Simulation summary

HLE17 gives PbZn3S4 in P-43m, cubic (at the lattice parameters of HgZn3S4) a theoretical bandgap of 1.68 eV.
PBEsol predicts that Ca4LaY3Zn4 in Cm (remark: doubtful: it relaxed to a cell whose proportions differ from the given one's by over 8%) has a longitudinal acoustic velocity (polycrystalline average) of 3.963 km s⁻¹, a transverse elastic wave velocity in the polycrystal of 2.324 km s⁻¹ and a Debye temperature Θ_D from the average sound velocity of 254.4 K.
PBEsol predicts that ZrNb3C4 in I4/mmm, tetragonal has a cell volume per atom of 11.4 Å³ per atom.
MACE-MPA-0 (machine-learned potential) predicts that Rh2Zn4GeSi in P-6m2, hexagonal has an enthalpy of formation of -0.33 eV atom⁻¹.
LDA predicts that InAg4Sn in C2/m, monoclinic has a DOS within ~0.2 eV of E_F of 0.293 states/eV per atom.
rigid-ion Morse (force field) predicts that SrCa2MgO4 in Cmmm, orthorhombic has a Debye temperature Θ_D from the average sound velocity of 537.3 K.
PBEsol gives Cd4TeS3 in P-43m, cubic an average lattice thermal conductivity at 300 K of 5.480 W m-1 K-1 and a mean κ_lat of the monoisotopic crystal at T = 300 K of 5.582 W m-1 K-1.
SCAN+rVV10 predicts that ZrNbCO in P4/mmm has a cell volume per atom of 11.6 Å³ per atom.
SevenNet-l3i5 (machine-learned potential) predicts that Cu2CdSiS2Se2 in Fmm2, orthorhombic (remark: without LO-TO splitting) has a highest Γ-point phonon frequency of 442 1/cm.
HSE06 predicts that Nb2C in P-3m1, trigonal (-3.6% [0001] uniaxial strain, lateral dimensions fixed) has a DOS within ~0.2 eV of E_F of 0.245 states/eV per atom, an average electron speed at the Fermi level of 4.168 10⁵ m/s, a ΔE vs. the undeformed cell of 27.23 meV/atom and a uniaxial normal stress (compression negative) of -18.88 GPa.
PBEsol predicts that Ta2WNi in P4/mmm has a C13 of 166.7 GPa, a C33 of 350.9 GPa, a C44 of 55.75 GPa, a Poisson's ratio (Hill) of 0.372, a longitudinal acoustic velocity (polycrystalline average) of 4.478 km s⁻¹ and a transverse elastic wave velocity in the polycrystal of 2.022 km s⁻¹.
r2SCAN0 predicts that Ga4AlP5 in Imm2, orthorhombic has a theoretical smallest valence-to-conduction band gap at the same k-point of 3.212 eV.